| crystal | case | theory | remark | result |
|---|---|---|---|---|
| otherwise hydrogen-covered silicon (001)-(2×1) surface | reaction Si2H6(g) → SiH3* + SiH3* (dissociative adsorption; SiH3 goes to the Sb atom and SiH3 to the Si atom) at the two atoms of one dimer (bare Si and bare Sb), 2.36 nm² cell | HSE06-D3(BJ)//r2SCAN+rVV10 with a CCSD(T) cluster correction | r2SCAN+rVV10 missed its lab check on barriers; other bonds change too; the surface rearranged as it relaxed | activation energy from the start of the reaction path 1.00 eV; ETS − E(separated reactants) 0.67 eV; barrier for the reverse reaction 1.02 eV; energetic span δE, max(Ej − Ei) with state j after state i 1.00 eV |
| the gas-phase dissociative ionization e⁻ + IrO2F2 → IrOF2⁺ + O + 2 e⁻ | - | r2SCAN-D4//ωB97X-D3(BJ) | not checked against measurements | thermochemical threshold at 0 K 14.04 eV |